Simulation summary

Formula	Symmetry	System	Theory	Remark	Result
YPt2B	P6222	-	DFT-r2SCAN	-	net magnetic moment μ 0.00 μB per atom
Cd1 F2 H3 N1	Cm	-	r2SCAN+D4	-	calculated density 3.97 g/cc
KTa(BO3)2	Pa-3	(100) surface	DFT-r2SCAN	-	surface energy per unit area 0.40 J m⁻²
K1 Rh1 Te1	P4/nmm	-	r2SCAN+rVV10	the magnetic order is undecided	net magnetic moment μ 0.00 μB per atom